orthorhombic In$_{2}$Mg$_{2}$IBr$_{3}$Cl$_{2}$ (Fmmm, no. 69) by MS2 (remark: doubtful: it includes the strain energy of another functional's geometry) => ΔH$_{f}$ -1.21 eV atom⁻¹
trigonal Al$_{2}$GaScN$_{4}$ (P3m1, no. 156), +1% uniaxial strain along [0001] by HSE06+BSE => binding energy of the lowest zero-momentum exciton 0.337 eV, lowest bright exciton energy 3.905 eV, n(589 nm) with excitonic effects 2.421
Co2NiGe3 (C2/m) by BEEF-vdW => ΔH$_{f}$ -0.01 eV atom⁻¹
SrPd5 (P6/mmm) by AM05 => ΔH$_{f}$ -0.34 eV atom⁻¹
rhombohedral Cd$_{7}$Se$_{6}$Te (R3m, no. 160) by r2SCAN+SOC (remark: doubtful: it includes the strain energy of another functional's geometry) => ΔH$_{f}$ -0.72 eV atom⁻¹
Li2PbGeS3Se (Cm), -1% biaxial strain in the (010) plane by DFT (LDA) => computed lowest direct bandgap 2.023 eV
Sr2As2O2Te3 (C2/m) by DFT-r2SCAN (remark: doubtful) => direction-averaged optical dielectric constant 16.27, polarization-averaged long-wavelength refractive index 4.033
monoclinic CuAuK$_{2}$Te$_{2}$ (C2/m, no. 12) by DSH => computed energy band gap 2.77 eV